Calculated properties

surface reaction SiHBr2_ads → SiHBr_ads + Br_ads on single-crystal W(110) by harmonic transition-state theory on RPBE//rev-vdW-DF2 => base-10 logarithm of the forward reaction rate constant in s⁻¹ at 200 °C 12.1, base-10 logarithm of the forward reaction rate constant in s⁻¹ at 300 °C 12.1, base-10 logarithm of the forward reaction rate constant in s⁻¹ at 400 °C 12.2, log10(k_rev/s⁻¹) at 300 °C, per site at unit coverages 2.5
the reaction Rh(C2H4)(Cp)* → Rh(Cp)* + C2H4* on Rh(111) by harmonic transition-state theory on rev-vdW-DF2 (remark: this method missed its lab check on barriers; an adsorbate's ring lies on the surface, and has nearly left its metal) => base-10 logarithm of the forward reaction rate constant in s⁻¹ at 200 °C 8.6, base-10 logarithm of the forward reaction rate constant in s⁻¹ at 300 °C 9.3, base-10 logarithm of the forward reaction rate constant in s⁻¹ at 400 °C 9.8
the reaction Ru(cymene)(chd)* → Ru(cymene)* + chd* on Ru(10-11), chd: 1,3-cyclohexadiene, cymene: p-cymene by harmonic transition-state theory on r2SCAN+rVV10//rev-vdW-DF2 (remark: the same calculation in rev-vdW-DF2 missed its lab check on barriers; the path may rise further; only an estimate, as no saddle converged) => base-10 logarithm of the forward reaction rate constant in s⁻¹ at 200 °C -0.4, base-10 logarithm of the forward reaction rate constant in s⁻¹ at 300 °C 1.9, base-10 logarithm of the forward reaction rate constant in s⁻¹ at 400 °C 3.6, log10(k_rev/s⁻¹) at 300 °C, per site at unit coverages -29.0, log10 of the probability of reaction per surface impingement from the gas at 300 °C 0.0
AlCl2I* → AlClI* + Cl* on Al/Cu-terminated θ-CuAl2(101) by harmonic transition-state theory on optB88-vdW//rev-vdW-DF2 (remark: the same calculation in rev-vdW-DF2 missed its lab check on barriers) => base-10 logarithm of the forward reaction rate constant in s⁻¹ at 200 °C 12.1, base-10 logarithm of the forward reaction rate constant in s⁻¹ at 300 °C 12.2, base-10 logarithm of the forward reaction rate constant in s⁻¹ at 400 °C 12.3, log10(k_rev/s⁻¹) at 300 °C, per site at unit coverages 12.2, log10 of the probability of reaction per surface impingement from the gas at 300 °C 0.0
elementary step MoF5* → MoF4* + F* on the Si-terminated (110) surface of Mo3Si at a preadsorbed Si coverage of 17.7 nm⁻², 1.35 nm² surface supercell by harmonic transition-state theory on optB88-vdW//rev-vdW-DF2 (remark: the same calculation in rev-vdW-DF2 missed its lab check on clean surfaces' barriers; the surface itself rearranges; the barrier may be too high, as the path starts above the reactants' lowest state; the search may have missed a lower arrangement of the layer; the barrier may be too low, as DFT didn't follow the whole path) => base-10 logarithm of the forward reaction rate constant in s⁻¹ at 200 °C 9.0, base-10 logarithm of the forward reaction rate constant in s⁻¹ at 300 °C 9.6, base-10 logarithm of the forward reaction rate constant in s⁻¹ at 400 °C 10.1, log10(k_rev/s⁻¹) at 300 °C, per site at unit coverages 4.0
SiH3CH3(ads) → SiH2CH3(ads) + H(ads) on Ti5Si3(0001) with mixed Si/Ti termination by harmonic transition-state theory on optB88-vdW//rev-vdW-DF2 (remark: the same calculation in rev-vdW-DF2 missed its lab check on barriers; the program warned about an electronic state; it probably has a faster way to split) => base-10 logarithm of the forward reaction rate constant in s⁻¹ at 200 °C 8.9, base-10 logarithm of the forward reaction rate constant in s⁻¹ at 300 °C 9.7, base-10 logarithm of the forward reaction rate constant in s⁻¹ at 400 °C 10.2, log10(k_rev/s⁻¹) at 300 °C, per site at unit coverages 0.6, log10 of the probability of reaction per surface impingement from the gas at 300 °C 0.0
reaction Ru(acac)3* → Ru(CH3C(O)CC(CH3)O)(acac)2* + H* on Al-terminated RuAl(100) precovered with 14.9 Al per nm², 1.61 nm² cell, acac: acetylacetonate by harmonic transition-state theory on RPBE//rev-vdW-DF2 (remark: the barrier may be far too high, as the path may not begin at the reactant's lowest pose; the layer is metastable; the barrier may be too low, as DFT didn't follow the whole path; may be too fast, as any rise to the separated fragments isn't counted) => base-10 logarithm of the forward reaction rate constant in s⁻¹ at 200 °C -0.7, base-10 logarithm of the forward reaction rate constant in s⁻¹ at 300 °C 1.9, base-10 logarithm of the forward reaction rate constant in s⁻¹ at 400 °C 3.8, log10 of the probability of reaction per surface impingement from the gas at 300 °C -13.0
N2H4* → 2 NH2* step on Mo(110) bearing an adlayer of 1.7 C6H6/nm², 1.75 nm² surface supercell by harmonic transition-state theory on r2SCAN+rVV10//rev-vdW-DF2 (remark: the same calculation in rev-vdW-DF2 missed its lab check on clean surfaces' barriers) => base-10 logarithm of the forward reaction rate constant in s⁻¹ at 200 °C 10.9, base-10 logarithm of the forward reaction rate constant in s⁻¹ at 300 °C 11.3, base-10 logarithm of the forward reaction rate constant in s⁻¹ at 400 °C 11.7, log10(k_rev/s⁻¹) at 300 °C, per site at unit coverages -16.0